First-principles data

Calculations on F₁₃Nb₂Sc₂ [No. 2] (element: F, temperature: 800, vacancies: 0) with PET-OMat corrected by r2SCAN, by classical dynamics (remark: an upper limit, from simulated cells that differ widely) yield a log σ_ion (or upper bound) for F in the ideal lattice at T = 800 K of -1.09 log₁₀ of S/cm.